With r²SCAN+U, we obtain for monoclinic MgV<sub>2</sub>O<sub>4</sub> (No. 8) a m<sub>h</sub>* along a of 3.3 m_e and an effective mass of holes in the b direction of 6.7 m_e. Calculations on orthorhombic Cs<sub>2</sub>Ga<sub>2</sub>As<sub>2</sub>O<sub>7</sub> (No. 44) with DFT (r2SCAN) yield an effective mass of holes in the b direction of 1.4 m_e and a m<sub>h</sub>* along a of 12 m_e. With r²SCAN+rVV10, we obtain for C6H16I2N2Pd (C2/c) a m*<sub>h</sub> (7° off [101]) of 2.0 m_e, an effective mass of holes in the b direction of 5.8 m_e and a m*<sub>h</sub> (9° off [10−1]) of 22 m_e. With r²SCAN+rVV10, we obtain for orthorhombic Rb<sub>2</sub>NaGeBr<sub>5</sub> (No. 36) a m<sub>h</sub>* along a of 0.50 m_e and an effective mass of holes in the c direction of 0.78 m_e. With DFT (r2SCAN), we obtain for orthorhombic Pb<sub>3</sub>ZrTi<sub>2</sub>O<sub>9</sub> (No. 25) an effective mass of holes in the b direction of 0.43 m_e, a m<sub>h</sub>* along a of 0.53 m_e and an effective mass of holes in the c direction of 1.2 m_e. With DFT (r2SCAN), we obtain for monoclinic CeUO<sub>5</sub> (No. 15) an effective mass of holes normal to the (100) plane of 0.51 m_e, an effective mass of holes in the c direction of 2.2 m_e and an effective mass of holes in the b direction of 3.9 m_e. Calculations on triclinic RbPdHBr<sub>6</sub> (No. 2) with r²SCAN+rVV10 yield a m*<sub>h</sub> (20° off [110]) of 0.85 m_e and a valence-band hole effective mass at an angle of 9° to c of 1.8 m_e. Calculations on Cu2GaCl6 (P-1) with r²SCAN+rVV10 yield an effective hole mass along a direction 14° from the a axis of 1.6 m_e, an effective mass of holes at 14° to the ac-plane normal of 4.6 m_e and a hole effective mass at 4° from the normal to the ab plane of 27 m_e. With r²SCAN+rVV10, we obtain for Rb3SbO4 (I-42m) a hole effective mass in the ab plane of 8.4 m_e and an effective mass of holes in the c direction of 3.5 m_e. With DFT (r2SCAN), we obtain for monoclinic Na<sub>2</sub>LiGaF<sub>6</sub> (No. 14) a valence-band hole effective mass at an angle of 10° to c of 8.4 m_e, an effective mass of holes in the b direction of 22 m_e and a hole eff. mass (10° from bc-plane normal) of 39 m_e. Calculations on triclinic SiSCl (No. 2) with r²SCAN+rVV10 yield an effective hole mass along a direction 4° from the a axis of 0.38 m_e, a m*<sub>h</sub> (17° off [1−1−1]) of 2.0 m_e and a m*<sub>h</sub> (12° off [01−1]) of 6.6 m_e. Calculations on monoclinic C<sub>2</sub>H<sub>12</sub>Br<sub>4</sub>HgN<sub>6</sub> (No. 15) with r²SCAN+rVV10 yield an effective mass of holes in the b direction of 3.6 m_e, an effective hole mass along a direction 12° from the a axis of 4.8 m_e and a hole effective mass at 12° from the normal to the ab plane of 9.3 m_e. Calculations on tetragonal CuInAt<sub>4</sub> (No. 82) with r²SCAN+rVV10 yield a hole effective mass in the ab plane of 1.3 m_e and an effective mass of holes in the c direction of 1.2 m_e. With r²SCAN+U, we obtain for monoclinic Lu<sub>3</sub>U<sub>2</sub>O<sub>10</sub> (No. 12) a hole effective mass at 3° from the normal to the ab plane of 4.5 m_e and an effective mass of holes in the b direction of 8.1 m_e. Calculations on rhombohedral Y<sub>2</sub>MgVO<sub>6</sub> (No. 148) with r²SCAN+U yield a hole effective mass in the ab plane of 8.2 m_e and an effective mass of holes in the c direction of 10 m_e. Calculations on orthorhombic ZnMoTeO<sub>6</sub> (No. 18) with r²SCAN+rVV10 yield an effective mass of holes in the c direction of 2.8 m_e, an effective mass of holes in the b direction of 4.0 m_e and a m<sub>h</sub>* along a of 10 m_e. Calculations on PbTe (Cm) with r²SCAN+rVV10 yield a hole effective mass at 8° from the normal to the ab plane of 0.26 m_e, an effective mass of holes in the b direction of 0.65 m_e and an effective hole mass along a direction 8° from the a axis of 2.9 m_e. Measurements on PbTe (halite, Fm-3m) find a hole mass of 0.2 m_e (300 K). Calculations on monoclinic CaSnGe<sub>2</sub>O<sub>6</sub> (No. 15) with DFT (r2SCAN) yield a valence-band hole effective mass at an angle of 4° to c of 1.1 m_e, an effective mass of holes in the b direction of 1.1 m_e and a hole eff. mass (4° from bc-plane normal) of 2.3 m_e. Calculations on triclinic C<sub>15</sub>H<sub>13</sub>N<sub>3</sub>O<sub>2</sub>S (No. 2) with r²SCAN+rVV10 yield a m<sub>h</sub>* along a of 5.1 m_e. Calculations on tetragonal AgGa<sub>5</sub>S<sub>8</sub> (No. 111) with DFT (r2SCAN) yield a hole effective mass in the ab plane of 0.83 m_e. With r²SCAN+rVV10, we obtain for trigonal ordered YInSe<sub>0.5</sub>S<sub>1.5</sub> (No. 156) a hole effective mass in the ab plane of 0.52 m_e and an effective mass of holes in the c direction of 0.18 m_e. With r²SCAN+rVV10, we obtain for monoclinic ordered AgAlTe<sub>0.5</sub>Se<sub>1.5</sub> (No. 5) a hole eff. mass (29° from bc-plane normal) of 0.53 m_e, an effective mass of holes in the b direction of 1.2 m_e and a valence-band hole effective mass at an angle of 29° to c of 1.5 m_e. With r²SCAN+rVV10, we obtain for monoclinic C<sub>18</sub>H<sub>8</sub>F<sub>2</sub>S<sub>2</sub> (No. 14) a valence-band hole effective mass at an angle of 3° to c of 3.5 m_e, an effective mass of holes in the b direction of 5.4 m_e and a hole eff. mass (3° from bc-plane normal) of 8.1 m_e. With DFT (r2SCAN), we obtain for monoclinic Li<sub>3</sub>YBi<sub>2</sub>Se<sub>6</sub> (No. 12) an effective hole mass along a direction 11° from the a axis of 0.19 m_e, a hole effective mass at 11° from the normal to the ab plane of 0.75 m_e and an effective mass of holes in the b direction of 1.2 m_e.